First-principles data

| Compound | Space group | Case | Method | Calculated band gap [eV] | observed |
|---|---|---|---|---|---|
| FeAsSe | P21/c | (010) surface, 8.7 Å film | DFT-LDA | 0.00 | bulk FeAsSe (arsenopyrite type, P21/c): band gap 0.6 eV (ceramic, thermal gap, from data at 600-900 K, resistivity versus temperature) |